{"compound": "monoclinic Sr16Sc31InO64", "space_group": "No. 8", "method": "DFT (r2SCAN)", "ΔE_f [eV/atom]": -3.57}
{"compound": "orthorhombic Cu2CdSiTe2S2(113) slab", "space_group": "No. 42", "method": "r2SCAN+rVV10", "surface energy per unit area [J/m²]": 0.50}